{"compound": "Al2Cr2C3", "space_group": "C2/m, monoclinic", "method": "r²SCAN", "mean bond length between the Al site and its 5 nearest neighbours [Å]": 2.134}